SnS2 (Fd-3m); mBJ; calculated widest DOS gap near the Fermi level EF: 2.138 eV; calculated electronic gap between occupied and empty levels: 2.138 eV; vs measured: SnS2 (CdI2 type, berndtite, P-3m1): band gap = 2.2 eV
Y2Sc3InN6 (Pmmm), Al substituting for In, 1 in 4; DD-RSH-CAM; calculated widest DOS gap near the Fermi level EF: 1.648 eV; calculated electronic gap between occupied and empty levels: 1.648 eV
vacancy-ordered double perovskite rubidium chloroplatinate (Fm-3m, #225), Cs_Rb, 1/8 substitution; CAM-B3LYP; calculated widest DOS gap near the Fermi level EF: 6.430 eV; calculated electronic gap between occupied and empty levels: 6.430 eV
Hg2Zn5Se7 (Imm2, #44), Cu_Hg, 1/4 substitution; DFT-PBEsol (remark: doubtful: the moment doesn't fit the electron count, so bands are partly filled on this k-mesh); calculated widest DOS gap near the Fermi level EF: 0.250 eV; calculated electronic gap between occupied and empty levels: 0.000 eV